Calculated properties

r2SCAN+rVV10 run on monoclinic LiMgBrCl2 (No. 11) finished: mean Bader charge on lithium atoms = 0.91 e, mean Bader charge on magnesium atoms = 1.73 e, mean Bader charge on bromine atoms = -0.87 e, mean Bader charge on chlorine atoms = -0.89 e
r2SCAN run on Ba3Au2Zn2 (Immm) (remark: metallic, and in good metals electrons carry most of the heat) finished: B/G = 3.44, longitudinal elastic wave velocity (v_l) = 2.44 km/s, transverse sound velocity = 1.12 km/s, mean sound speed = 1.26 km/s, Θ_D = 118 K, κ_min = 0.26 W/(m·K)
r2SCAN run on rhombohedral CdIn2TiO6 (No. 146) finished: mean Bader basin volume V_Bader of Cd = 14.4 Å^3, mean Bader basin volume V_Bader of In = 11.9 Å^3, mean Bader basin volume V_Bader of Ti = 7.1 Å^3, mean Bader basin volume V_Bader of O = 13.0 Å^3
r2SCAN run on monoclinic Y2AlSi (No. 11) finished: net spin moment = 0.00 Bohr magnetons per atom
r2SCAN + spin-orbit coupling run on C6H12N2S4 (C2/m) finished: spin splitting of the valence band = 0.00 meV, valence-band spin-splitting strength α_v = 0.00 eV Å, SOC-induced conduction-band spin splitting = 0.00 meV, linear spin-splitting coefficient of the conduction band = 0.00 eV Å
r2SCAN+U run on layered LiFe(SO4)(OH) finished: modulus of elasticity in shear = 31.6 GPa, modulus of elasticity in tension = 80.0 GPa, lateral contraction ratio ν = 0.26, mass per unit volume = 3.18 g/cm³, bulk modulus B = 50.9 GPa, universal anisotropy index A^U = 0.81
HSE06 run on tetragonal Rb2AgBrCl6 (No. 139) finished: calculated minimum direct band gap = 0.77 eV, calculated E_g (with SOC) = 0.63 eV
r2SCAN+U+rVV10 run on triclinic Mn2F7 (No. 2) finished: mean Bader basin volume V_Bader of Mn = 7.2 Å^3, mean Bader basin volume V_Bader of F = 14.3 Å^3